r²SCAN gives Br_{i} in Ga2Ti5N3 in R-3m, rhombohedral (remark: with one Ga atom pushed out of its site) an effective volume of one added bromine atom of 14.4 Å³.

r²SCAN predicts that Br_{i} in SrNb8O14 in Pbam, orthorhombic has an effective volume of one added bromine atom of 23.0 Å³ and a change in the cell's net magnetic moment due to a single bromine interstitial of 0.00 μ_B.

r²SCAN gives Br_{i} in Ca4Ni3(CN)2C in C2/m, monoclinic an effective volume of one added bromine atom of 53.4 Å³ and a change in the cell's net magnetic moment due to a single bromine interstitial of 0.00 μ_B.

r²SCAN gives interstitial Br in cubic perovskite SrTaO3 in Pm-3m an effective volume of one added bromine atom of 15.2 Å³ and a change in the cell's net magnetic moment due to a single bromine interstitial of 0.00 μ_B.